Within rev-vdW-DF2, the band of the antisymmetric deformation of CH3 bonded to N (4 modes per cell) at the reacting site after the step SiMe3(NMe2) → SiMe3* + NMe2* on dehydroxylated α-quartz SiO₂(0001) with a siloxane-bridge termination (1.4 nm² cell) (remark: not checked against measurements; the product may have lower forms) is found to have an IR intensity per cell from the dynamic dipole normal to the surface of 9.7 km/mol.